First-principles data

At the GGA-PBEsol level, Au3InSb [P-6m2] shows a mean density of states in a window of roughly ±0.2 eV centred on EF of 0.497 states/eV per atom, an elastic constant C11 of 102.0 GPa, an elastic constant C12 of 113.5 GPa, an elastic constant C13 of 74.84 GPa, an elastic constant C33 of 140.5 GPa and an elastic constant C44 of -3.22 GPa.